a mean-field microkinetic model on rev-vdW-DF2 (worse than guessing on published processes) run on thermal ALD of Ru on Ru(0001) from Ru(acac)2(CO)2, then H2O, doses: 10 Pa for 2 s then 100 Pa for 10 s, with 5 s purges, acac: acetylacetonate (remark: this model missed its lab check; the model has no sink for the precursor's carbon, so any that stays limits growth; no growth of Ru, with solid C favoured; that may be false, as this functional puts deposition too far uphill) finished: net Ru growth per cycle (200 °C) = 0.087 atoms/nm²